* MgI2 [Pbcn]: r²SCAN+rVV10 density 4.61 g/cm³, energy above competing phases 70 meV/atom, cohesive energy 2.73 eV/atom; vs measured: MgI2 (P-3m1): density = 4.43 g/cm³ (298 K), cohesive energy = 2.52 eV per atom (heats of formation)
* tetragonal KLi2P2 [#139]: r²SCAN density 1.96 g/cm³, energy above competing phases 85 meV/atom, cohesive energy 2.76 eV/atom, states at Fermi level 0.41 per eV per atom
* cubic Li3La3Bi4 [#220]: r²SCAN+rVV10 density 7.98 g/cm³, energy above competing phases 160 meV/atom, cohesive energy 3.66 eV/atom
* tetragonal Cs6Te2S [#136]: PBE density 2.96 g/cm³, energy above competing phases 91 meV/atom, cohesive energy 2.30 eV/atom
* SrNi4Si4 [I4/m]: r²SCAN density 5.50 g/cm³, energy above competing phases 41 meV/atom, cohesive energy 4.84 eV/atom, states at Fermi level 0.33 per eV per atom
* Sr2RhAg [Fm-3m]: r²SCAN density 6.18 g/cm³, cohesive energy 3.13 eV/atom, states at Fermi level 0.194 per eV per atom
* Sr2FeWO6 [C2/m]: r²SCAN+U density 6.69 g/cm³
* hexagonal SrZnSn [#194]: r²SCAN density 5.33 g/cm³, cohesive energy 2.80 eV/atom, states at Fermi level 0.127 per eV per atom
* tetragonal CuRu2O6 [#136]: r²SCAN density 6.50 g/cm³, energy above competing phases -16 meV/atom, cohesive energy 4.73 eV/atom, states at Fermi level 0.42 per eV per atom
* tetragonal Ca5Pt2Sn [#140]: PBE density 5.25 g/cm³, energy above competing phases -20 meV/atom, cohesive energy 3.77 eV/atom, states at Fermi level 0.52 per eV per atom
* monoclinic EuMg2Al2N4 [#8]: r²SCAN density 4.68 g/cm³, energy above competing phases 7 meV/atom, cohesive energy 4.80 eV/atom
* orthorhombic RbAgHgTe2 [#62]: r²SCAN+rVV10 density 6.88 g/cm³, energy above competing phases -3 meV/atom, cohesive energy 2.49 eV/atom